DFT results

When Sc3ZrO (space group P4/mmm) is calculated with r2SCAN meta-GGA, the first-step mass gain due to Mg uptake is 9.5 %.

We ran r2SCAN meta-GGA on Ti2ReN (space group No. 166) and found that its first-step mass gain due to Mg uptake is 24.6 %.